Simulation summary

| Formula | Space group | Case | Functional | Formation energy [eV/atom] | experimental value |
|---|---|---|---|---|---|
| Tl4Nb4O13 (thallium niobium oxide) | Pmma | - | r²SCAN+rVV10 | -2.29 | - |
| CdGeN2 | Pmc21 | - | r2SCAN | -0.05 | - |
| RhAsSe | P213 | - | r2SCAN | -0.67 | - |
| CuGe2P3 | Cc | - | r2SCAN | -0.14 | - |
| Zr20Si16C | P1 | no spin | r2SCAN | -0.92 | - |
| hexagonal GaTe | P63/mmc | - | r²SCAN+rVV10 | -0.41 | GaTe (C2/m): formation enthalpy -78 kJ/mol (298 K, calorimetry) |
| HfNi4P2 | P42/mnm | no spin | r2SCAN | -0.80 | - |
| Nd-Co-Ga compound Nd2Co2Ga | Immm | - | r2SCAN | -0.22 | - |
| Y2Al3Si (yttrium aluminum silicide) | R-3m | - | r2SCAN | -0.57 | - |
| CaGe2B2O8 | Pnma | - | r2SCAN | -2.40 | - |
| tetragonal Ruddlesden–Popper La4310 | - | - | r2SCAN | -2.68 | - |
| Mg3WO6 | R3 | - | r2SCAN | -2.76 | - |
| ZnInGaO4 (indium gallium zinc oxide) | P21/m | - | HSE06+D3 | -1.78 | - |
| Hf-Ta-V compound HfTaV4 | F-43m | - | r2SCAN | -0.02 | - |
| CuScTi9N9 (copper scandium titanium nitride) | P-1 | - | r2SCAN | -1.65 | - |
| LiTmSiO4 | Pnma | - | r2SCAN | -3.30 | - |
| Ca2ZnGa3 | Cm | - | r2SCAN | -0.55 | - |
| Cu-In compound CuIn3 | P21/m | - | r2SCAN | 0.02 | - |
| LuCuSi (lutetium copper silicide) | P63/mmc | - | r2SCAN | -0.68 | - |
| AsPO5 | P212121 | - | HSE06 | -1.66 | - |
| Hf-Co-Ag compound Hf4CoAg | P4/mmm | - | PBEsol | -0.19 | - |
| Cu2MgSiSeS3 | Cm | - | r2SCAN | -0.80 | - |
| Mg-Zr-Cu compound Mg2ZrCu | I4/mmm | - | r2SCAN | -0.08 | - |
| Pd-Sn compound Pd3Sn2 | Ibam | - | r2SCAN | -0.42 | - |